r2SCAN+rVV10 gives the band of the antisymmetric C-H stretch of CH3 bonded to N (6 modes per cell) at the reacting site after the step Ge-H* + Hf(NEtMe)4 → Ge-Hf(NEtMe)3* + HNEtMe on (2×1)-reconstructed Ge(100) surface with each dimer atom capped by a single H (in-plane cell area of 1.3 nm²) (remark: the product may have lower forms) a harmonic wavenumber of the lowest mode in the band of 2968 cm-1, an ω_harm (highest mode of the band) of 3014 cm-1, a ν̃_harm (E ⊥ surface) of 2999 cm-1 and a harmonic wavenumber for an electric field parallel to the surface of 2981 cm-1.
r2SCAN+rVV10 gives the band of the antisymmetric C-H stretch of CH3 bonded to N (the lower in wavenumber of 2 such; 2 modes per cell) at the reacting site after the step O-H* + SiMe2(NMe2)2 → O-SiMe(NMe2)2* + CH4 on α-cristobalite SiO2(101) with 4.9 single silanols per nm² (1.6 nm² cell) (remark: such values missed their lab check in r2SCAN+rVV10; the product may have lower forms) a harmonic wavenumber of the lowest mode in the band of 2993 cm-1 and an ω_harm (highest mode of the band) of 3010 cm-1.
r2SCAN+rVV10 gives the band of the antisymmetric Ge-H stretch of GeH3 bonded to Ge (2 modes per cell) at the reacting site after the step GeH4(g) → GeH3* + H* (at the two atoms of one dimer (bare Ge and bare Ge)) on (2×1) Si(001) with H termination everywhere else (in-plane cell area of 2.4 nm²) (remark: the product may have lower forms) a harmonic wavenumber of the lowest mode in the band of 2136 cm-1 and an ω_harm (highest mode of the band) of 2143 cm-1.
r2SCAN+rVV10 predicts that the band of the antisymmetric C-H stretch of CH3 bonded to Si (6 modes per cell) at the reacting site after the step O-H* + SiMe3(NMe2) → O-SiMe3* + HNMe2 on hydroxylated m-HfO₂(1̄11) (2.3 terminal OH and 2.3 μ-OH per nm²) (in-plane cell area of 1.3 nm²) (remark: such values missed their lab check in r2SCAN+rVV10; the product may have lower forms) has a harmonic wavenumber of the lowest mode in the band of 3059 cm-1, an ω_harm (highest mode of the band) of 3096 cm-1, a ν̃_harm (E ⊥ surface) of 3090 cm-1 and a harmonic wavenumber for an electric field parallel to the surface of 3085 cm-1.
r2SCAN+rVV10 gives the band of the bend of NH bonded to two Si (mixed with the antisymmetric Si-N stretch of NH bonded to two Si; 9 modes per cell) on β-Si3N4(0001) with 6.0 F and 6.0 NH per nm² (in-plane cell area of 1.5 nm²) (remark: such values missed their lab check in r2SCAN+rVV10) a harmonic wavenumber of the lowest mode in the band of 1173 cm-1, an ω_harm (highest mode of the band) of 1199 cm-1, a ν̃_harm (E ⊥ surface) of 1199 cm-1 and a harmonic wavenumber for an electric field parallel to the surface of 1180 cm-1.
r2SCAN+rVV10 predicts that the band of the bend of NH bonded to three Al (2 modes per cell) at the reacting site after the step N-H* + Hf(NEtMe)4 → N-Hf(NEtMe)3* + HNEtMe on AlN(101̄0) slab with a single H adsorbed on every top-layer N and a single NH₂ on every top-layer Al (in-plane cell area of 0.9 nm²) (remark: noisy force constants; the product may have lower forms) has a harmonic wavenumber of the lowest mode in the band of 1036 cm-1 and an ω_harm (highest mode of the band) of 1070 cm-1.
r2SCAN+rVV10 predicts that the band of the Al-F stretch of F bonded to two Al (mixed with the skeletal bend at Al bonded to three F and three O; motion of the slab's own bonds; 20 modes per cell) on fluorinated α-Al2O3(0001), with 15.3 bridging F per nm² (1.4 nm² cell) (remark: such values missed their lab check in r2SCAN+rVV10) has a harmonic wavenumber of the lowest mode in the band of 641 cm-1 and an ω_harm (highest mode of the band) of 710 cm-1.